CoPd (P4/mmm), (201) surface
functional: r²SCAN
E_vac − EF: 4.5 eV

I-Cu2WS4 (I-42m)
functional: r2SCAN+rVV10
S vacancy formation energy E_vac at the surface: 3.26 eV

LaRhZn (Pnma)
functional: r2SCAN+rVV10
surface energy of the most stable facet and termination: 1.04 J/m^2

GaBP2 (I-42d)
functional: r²SCAN
net spin moment: 0.0 μB per atom

ThIrH3 (P21/m)
functional: r²SCAN
incompressibility: 124 GPa

K2GeSe3 (P-1), (101) surface
functional: the study of adsorption in HSE06+D4 (starting from r2SCAN's structures)
energy of adsorption of carbon from D4-corrected HSE06: 5.00 eV

Mg3RhSn (Cmcm), (170) slab
functional: GGA-PBEsol
surface energy: 1.1 J/m^2

LiMn3O6 (I41/amd), (001) slab
functional: r²SCAN
surface energy: 0.6 J/m^2